Computed values

formula & space group & system & functional & result \\
\hline
tetragonal CoPdCaAs2 & #115 & - & PET-OMat-S (machine-learned potential) & heat of formation -0.59 eV per atom \\
ordered Zr$_{0.5}$Ti$_{0.5}$Si$_2$ & Amm2, #38 & (001)-plane biaxial strain: +2% & PET-MAD-S 1.6 (machine-learned potential) & average volume per atom 15.8 Å³ per atom \\